Computed values

Q: What does DFT-r2SCAN give for amorphous Se₉₁In₉?
A: The low-frequency dielectric constant is 10.481.